Simulation summary

[DFT-PBEsol] lithium antimonate (112̄0) surface [R3̄c, #167], 7.8 Å film: ionization potential = 7.29 eV
[DFT-r2SCAN] FePt₄Pd₄ (100) surface [I4/mmm, #139], 8.2 Å film: mean distance to the nearest neighbour = 2.676 Å, distance between the film's outermost nuclei = 6.830 Å, shortest distance between two atoms = 2.623 Å
[DFT-PBEsol] CsHgBrI₂ (010) surface [P2₁/m, #11], 10.1 Å film: calculated band gap = 2.13 eV
[DFT (LDA)] ScPd₂Cu [P4/mmm, #123]: density of states within about 0.4 eV of the Fermi level = 0.439 states/eV per atom
[HSE12s] HfCoNiIn [F4̄3m, #216]: magnetic moment = 0.50 μB/atom
[r2SCAN+rVV10] MoSTe [P63mc], P substituting for S, 1 in 8 (remark: doubtful: it includes the strain energy of another functional's geometry): substitution energy = 1.57 eV
[DFT (LDA)] zinc telluride [P6₄22, #181], W_Zn defect, 1 in 12 (remark: doubtful: the moment doesn't fit the electron count, so bands are partly filled on this k-mesh): net spin moment of the cell = 2.556 μB, largest spin moment on one atom = 1.896 μB
[SG4] SnZrS3 [Pnma], (010) surface, 3.7 Å film (remark: doubtful: it includes the strain energy of another functional's geometry): surface energy = 0.35 J/m2
[HSE03] AgIn3Sn2S8 [R3m], Br substituting for S (next to 1 Ag, 2 In and 1 Sn), 1 in 16 (remark: doubtful: the average over energy may be far from the value at the Fermi level itself, and can even change the other way): density of states within about 0.4 eV of the Fermi level = 0.056 states/eV per atom
[r2SCAN+SOC] Ti₅In (101̄0) surface [P6̄2m, #189], 17.5 Å film: calculated band gap = 0.00 eV
[DFT-HSE06] MgCdHg₃S₅ [R3m, #160], Br_S defect (next to 1 Cd and 3 Hg), 1 in 20: calculated gap between filled and empty levels = 0.000 eV
[MACE-MPA-0 (machine-learned potential)] SrMg2O3 [Immm], (100) surface, 8.3 Å film: surface energy = 1.31 J/m2